{"formula": "reaction AlH* → Al* + H* on the Al/Ir-terminated IrAl(110) surface", "xc": "rev-vdW-DF2", "remark": "this method puts whole depositions too far uphill", "ΔE of reaction with adsorbates at infinite separation [eV]": -0.11}
{"formula": "the reaction SiH2OC(CH3)(CHC(CH3)(O))* → acac* + SiH2* on Ir(211)", "case": "acac: acetylacetonate", "xc": "optB88-vdW//rev-vdW-DF2", "remark": "not checked against measurements; a pose with a barely broken bond is lower", "ΔE of reaction with adsorbates at infinite separation [eV]": -0.05}
{"formula": "Si0.5Ge0.5(100)-(2×1), with one Cl on each dimer atom", "case": "etch step Cl(g) → Cl (on its neighbour Si), with the surface's Ge-Si parted (the first reaction of Cl• near the Ge-Si dimer bond of (*Si)2(*SiCl)GeCl), at a site where one Si atom starts bonded to Cl at 2.04, Ge at 2.38, Ge at 2.39, Ge at 2.46 Å, 1.22 nm² cell", "xc": "RPBE//r2SCAN+rVV10", "remark": "not checked against measurements; a structure isn't fully relaxed; its electronic state is in doubt; one random arrangement of the alloy; without the halogen atom's spin-orbit coupling", "product energy with respect to the separated reactants [eV]": -1.13}
{"formula": "CNH* → CN* + H* on Mo(321)", "xc": "r2SCAN+rVV10//rev-vdW-DF2", "remark": "not checked against measurements", "ΔE of reaction with adsorbates at infinite separation [eV]": -0.95}
{"formula": "CH2CHCH2O* → CHCHCH2O* + H* on Co(0001)", "xc": "optB88-vdW//rev-vdW-DF2", "remark": "not checked against measurements", "ΔE of reaction with adsorbates at infinite separation [eV]": 0.11}
{"formula": "surface reaction AlH(N(CH3)3)(ads) → Al(N(CH3)3)(ads) + H(ads) on Cu(111)", "xc": "rev-vdW-DF2", "remark": "this method puts whole depositions too far uphill", "ΔE of reaction with adsorbates at infinite separation [eV]": 0.10}
{"formula": "clean W(110)", "case": "reaction SiMe3(NMe2) → C5H14NSi* + H* (by C-H scission; SiMe3(NMe2) = (dimethylamino)trimethylsilane), in-plane cell area 1.13 nm²", "xc": "RPBE//r2SCAN+rVV10", "remark": "not checked against measurements", "reaction energy from the separated reactants to the adsorbed products, with the surface annealed [eV]": -0.30}
{"formula": "AlH3_ad → AlH2_ad + H_ad on Al-terminated γ-TiAl (110)", "xc": "optB88-vdW//rev-vdW-DF2", "remark": "this method puts whole depositions too far uphill", "ΔE of reaction with adsorbates at infinite separation [eV]": -0.41}